Computed values

| Compound | Space group | System | Method | Result |
|---|---|---|---|---|
| chalcopyrite copper aluminum sulfide | I-42d | Te replacing Cu, site fraction 1/8 | r²SCAN | unit cell dimension a 5.386 Å; lattice constant c 10.51 Å; average nearest-neighbor distance at the 4-coordinate dopant site 2.713 Å; lattice volume change on a per-atom basis 3.951 % |
| orthorhombic NbPd2 | Immm | - | r²SCAN | unit cell dimension a 2.827 Å; cell parameter along the b axis 3.928 Å; lattice constant c 8.415 Å; crystal density 10.87 g cm⁻³; mean NN distance 2.795 Å; min. internuclear distance 2.795 Å |
| tetragonal Y2Au3AgGa4 | P-4m2 | - | r²SCAN | unit cell dimension a 4.257 Å; lattice constant c 10.78 Å |
| trigonal K2BaTa3O9 | P-3m1 | Nb replacing Ta (site 2 of 2), site fraction 1/6 | r²SCAN | unit cell dimension a 5.695 Å; lattice constant c 6.984 Å; average nearest-neighbor distance at the 6-coordinate dopant site 2.036 Å; lattice volume change on a per-atom basis 0.207 % |
| delafossite CuInO2 | R-3m | Fe substituting for In, 1 in 7 | r²SCAN | unit cell dimension a 3.273 Å; lattice constant c 17.34 Å; average nearest-neighbor distance at the 6-coordinate dopant site 2.063 Å; lattice volume change on a per-atom basis -2.534 % |
| ZrW2MoN2 | P4mm | B substituting for N (next to 1 Mo and 5 W), 12.5% B | r²SCAN | unit cell dimension a 3.040 Å; lattice constant c 8.451 Å; average nearest-neighbor distance at the 6-coordinate dopant site 2.156 Å; lattice volume change on a per-atom basis 0.895 % |
| monoclinic MgCdZn2O4 | Pm | - | r²SCAN | unit cell dimension a 5.321 Å; cell parameter along the b axis 3.314 Å; lattice constant c 5.845 Å; conventional-cell β 90.50 deg |
| wurtz-stannite MgCu2SiSe4 | - | Au replacing Si, site fraction 1/4 | r²SCAN | unit cell dimension a 7.988 Å; cell parameter along the b axis 6.780 Å; lattice constant c 6.570 Å; average nearest-neighbor distance at the 4-coordinate dopant site 2.541 Å; lattice volume change on a per-atom basis 1.209 % |
| tetragonal In7AsSb6 | I-4m2 | Cd replacing In (site 2 of 4), site fraction 1/14 | r²SCAN | unit cell dimension a 4.574 Å; lattice constant c 45.64 Å; average nearest-neighbor distance at the 4-coordinate dopant site 2.806 Å; lattice volume change on a per-atom basis -0.380 % |
| WMo2VTe8 | Pmm2 | - | rVV10 | unit cell dimension a 3.607 Å; cell parameter along the b axis 14.06 Å; lattice constant c 6.276 Å |
| tetragonal AgAl3As2Se2 | P-4m2 | S replacing As, site fraction 1/8 | r²SCAN | unit cell dimension a 3.993 Å; lattice constant c 11.87 Å; average nearest-neighbor distance at the 4-coordinate dopant site 2.444 Å; lattice volume change on a per-atom basis -0.574 % |
| triclinic Hf2S2SeTe | P1 | N replacing S (site 2 of 4), site fraction 1/8 | r2SCAN+D3(BJ) | unit cell dimension a 3.669 Å; cell parameter along the b axis 6.419 Å; lattice constant c 12.92 Å; average nearest-neighbor distance at the 3-coordinate dopant site 2.067 Å; lattice volume change on a per-atom basis -4.079 % |
| YSc2Pt9 | P4/mmm | W substituting for Sc, 1 in 4 | r²SCAN | unit cell dimension a 4.014 Å; lattice constant c 12.02 Å; average nearest-neighbor distance at the 12-coordinate dopant site 2.777 Å; lattice volume change on a per-atom basis -0.547 % |
| hexagonal Sr3CoC3N3 | P6_3/m | - | HSE06 | unit cell dimension a 8.661 Å; lattice constant c 5.401 Å; crystal density 3.784 g cm⁻³; mean NN distance 1.676 Å; average N nearest-neighbor distance 1.228 Å |
| rhombohedral Pb2Sn2SeTe3 | R3m | - | r²SCAN | unit cell dimension a 8.984 Å; lattice constant c 44.59 Å |
| trigonal GeGaBiSe | P3m1 | - | HSE06+D3 | unit cell dimension a 4.039 Å; lattice constant c 8.137 Å; crystal density 6.216 g cm⁻³; mean NN distance 2.518 Å; average bond length from Se to its 3 closest atoms 2.544 Å |